First-principles data

| formula | symmetry | case | theory | remark | result |
|---|---|---|---|---|---|
| alpha-quartz silicon(IV) oxide | P3221, no. 154 | vacancy–hydrogen complex (Va_O–H_i), charge 0, spin 1/2, about C1 symmetry, nucleus: O with 2 Si at 1.62 to 1.64 Å, 1.64 Å from the atom with the most spin | HSE06 hybrid DFT | this charge is never the stable one | isotropic ¹⁷O HFCC -50.0 MHz; ¹⁷O axial hyperfine parameter b with A∥ = a + 2b -12.0 MHz; quadrupolar coupling constant χ of oxygen-17 -4.73 MHz; nuclear quadrupole coupling asymmetry η 0.47; N↑ − N↓ in the atom's Voronoi cell 0.071 electrons; site-projected net spin of s character (PAW sphere) 0.006 electrons |
| monoclinic HfO2 | P21/c | As on O's site, charge 0, spin 1/2, on the O site with 3 Hf at a mean 2.08 Å, about C1 symmetry, nucleus: O with 4 Hf at 2.16 to 2.24 Å, 2.79 Å from the atom with the most spin | DD-PBE0 on HSE06 geometries | this charge is never the stable one | isotropic ¹⁷O HFCC -42.6 MHz; ¹⁷O axial hyperfine parameter b with A∥ = a + 2b -10.1 MHz; quadrupolar coupling constant χ of oxygen-17 -0.51 MHz; N↑ − N↓ in the atom's Voronoi cell 0.078 electrons |